{"formula": "low-cristobalite SiO2(101) (single-silanol coverage: 4.9 nm⁻²)", "case": "band of the O-H stretch of weakly hydrogen-bonded OH bonded to Si (the higher in wavenumber of 2 such; 3 modes per cell) at the reacting site before the step O-H* + Si(nPr)(OMe)3 → O-Si(nPr)(OMe)2* + MeOH, in-plane cell area of 1.6 nm²", "xc": "GGA-PBEsol", "remark": "not checked against measurements; rough, from few k-points", "infrared band strength per cell, summed over the two in-plane axes [km/mol]": 1200}